Computed values

HSE06 run on monoclinic Ag3CuSe3 (silver copper selenide) [C2/m, monoclinic] finished: calculated VBM–CBM gap = 0.0 eV
r²SCAN run on trigonal SrLaIn intermetallic [P3m1, trigonal] finished: Q_LSP (−ε′/ε″) at 633 nm = 0.19, total solar absorptance of an opaque surface = 45 %, visible light transmittance of a 10 nm film = 32 %, energy width ΔE of the hyperbolic window = 0.00 eV, absorptive part ε2 of the interband dielectric function averaged from 800 to 2500 nm = 37
r²SCAN run on monoclinic Ni5IrGa6 intermetallic [C2/m, monoclinic] finished: mean Bader atomic volume of nickel = 12.0 Å³, mean Bader atomic volume of iridium = 18.6 Å³, mean Bader atomic volume of gallium = 11.5 Å³
r²SCAN run on MgNiBN [P4/nmm] finished: magnitude of e²qQ/h at the Ni site = 24.1 MHz, max. NQR freq. (Ni) = 12.0 MHz, electric field gradient Vzz at B = -2.31 ×10²¹ V/m², B-site field-gradient asymmetry parameter = 0.00, magnitude of e²qQ/h at the B site = 2.27 MHz, max. NQR freq. (B) = 1.13 MHz